First-principles data

According to r²SCAN, ScRu3C in Pm-3m, #221 has an intrinsic resistivity at 300 K of 14 μΩ cm.
At the GGA-PBEsol level, TiFe6Ge6 in P6/mmm, #191 shows an intrinsic resistivity at 300 K of 130 μΩ cm.
According to GGA-PBEsol, Fe7Al in I4/mmm, #139 has an intrinsic resistivity at 300 K of 48 μΩ cm.
At the GGA-PBEsol level, CrZn8 in I4/mmm, #139 shows an intrinsic resistivity at 300 K of 12 μΩ cm.
At the r²SCAN level, WSi in P4/nmm, #129 shows an intrinsic resistivity at 300 K of 15 μΩ cm.
At the PBEsol+SOC level, MgPt5As in P4/mmm shows an intrinsic resistivity at 300 K of 22 μΩ cm.
At the r²SCAN level, filled skutterudite SrPt4Ge12 shows an intrinsic resistivity at 300 K of 91 μΩ cm.
According to r²SCAN, half-Heusler MgNiSb has an intrinsic resistivity at 300 K of 9 μΩ cm.
According to PBEsol+SOC, ThHg2 in P63/mmc, #194 has an intrinsic resistivity at 300 K of 74 μΩ cm.
At the r²SCAN level, Y8C3OSe4 in R-3m shows an intrinsic resistivity at 300 K of 35 μΩ cm.
At the GGA-PBEsol level, PrCo4B in P6/mmm, #191 shows an intrinsic resistivity at 300 K of 37 μΩ cm.
According to r²SCAN, HoPtAl in Pnma, #62 has an intrinsic resistivity at 300 K of 31 μΩ cm.